Calculated properties

## FeRuP6O18 [P-1, No. 2]
PBE+U results
formation energy: -2.41 eV/atom

## Al2NP [P-6m2, No. 187]
GGA-PBEsol results
remark: doubtful: it includes the strain energy of another functional's geometry
formation energy: 0.19 eV/atom

## NiPt5Ge3Si [Amm2, No. 38]
MACE-MPA-0 (machine-learned potential) results
formation energy: -0.47 eV/atom

## Ga2InB3As6 [P3m1]
rev-vdW-DF2 results
formation energy: 0.23 eV/atom

## InGaSiGeO7 [P1, No. 1]
LDA results
remark: doubtful: it includes the strain energy of another functional's geometry
formation energy: -2.31 eV/atom

## YSc2In3N6 [Cm]
GGA-PBE results
remark: doubtful: it includes the strain energy of another functional's geometry
formation energy: -0.73 eV/atom

## Zn5Y4Gd [P4/mmm, No. 123]
PBE+U results
formation energy: -0.36 eV/atom

## V2BiYO8 [I-4, No. 82]
r²SCAN results
remark: doubtful: it includes the strain energy of another functional's geometry
formation energy: -2.71 eV/atom

## SnZrSr2O6 [Pmm2, No. 25]
GGA-PBEsol results
remark: doubtful: it includes the strain energy of another functional's geometry
formation energy: -2.87 eV/atom

## Zn2AuPd4Hf [R-3m, No. 166]
LDA results
remark: doubtful: it includes the strain energy of another functional's geometry
formation energy: -0.54 eV/atom

## Cu3LaBa2O6 [P4/mmm, No. 123]
GGA-PBEsol results
formation energy: -1.95 eV/atom

## Sr2SbF [P4/mmm]
RPBE results
formation energy: -2.19 eV/atom

## TlSe [Pm-3m]
GGA-PBE results
formation energy: -0.07 eV/atom
experiment: TlSe (α, I4/mcm): formation enthalpy -61 kJ/mol (298.15 K, electrochemical cell)

## SnSiC2 [P3m1, No. 156]
MACE-MPA-0 (machine-learned potential) results
formation energy: 0.37 eV/atom

## AlGd3C [Pm-3m, No. 221]
SevenNet-0 (machine-learned potential) results
formation energy: -0.39 eV/atom

## ScInN2 [Amm2]
GGA-PBEsol results
formation energy: -0.92 eV/atom